First-principles data

At the PET-OMAD corrected by PBEsol, by classical dynamics level, strontium orthoplumbate (space group Pbam) (element: O, temperature: 1200, vacancies: 2) shows a log10 of O's ionic conductivity (or its upper limit) at 1200 K with 2% of its sites empty, in dynamics under a potential corrected by DFT of -1.47 S/cm and an activation energy of O's diffusion with 2% of its sites empty, in dynamics under a potential corrected by DFT of 0.87 eV.